| Compound | Space group | Case | Theory | Remark | Log10 of the solubility in O atoms per host atom (100 °C) | Log10 of the solubility in O atoms per host atom (400 °C) | Log10 of the solubility in O atoms per host atom (800 °C) |
|---|---|---|---|---|---|---|---|
| hexagonal V2AlC | P63/mmc | interstitial O, under 1 bar each of H2O and H2, if no compound forms | RPBE on rescaled r2SCAN geometries | not checked against measurements; beyond the dilute limit, so only a formal value | 2.9 | 0.4 | -0.7 |